DFT results

crystal & system & theory & remark & ¹¹⁹Sn isotropic hyperfine parameter [MHz] & A$_{dip}$(¹¹⁹Sn) (A∥ = A$_{iso}$ + 2A_dip) [MHz] \\
\hline
rutile SnO$_{2}$ & F–In complex ($\mathrm{F_{O}}$–$\mathrm{In_{Sn}}$), charge +1, spin 1/2, about Cs symmetry, nucleus: Sn with 6 O at 2.04 to 2.09 Å, 4.79 Å from the atom with the most spin, mean of 2 alike & r2SCAN on HSE06 geometries & the isotropic part lacks core polarization & 28.6 & -0.47 \\
GaN & Ca–Sn complex ($\mathrm{Ca_{Ga}}$–$\mathrm{Sn_{Ga}}$), charge +1, spin 1/2, about C1 symmetry, nucleus: Sn with 4 N at 2.00 to 2.05 Å, part of the defect, 4.9 Å from the atom with the most spin & r2SCAN on HSE06 geometries & rough, as it's sensitive to the k-mesh; the isotropic part lacks core polarization & 2.30 & -0.18 \\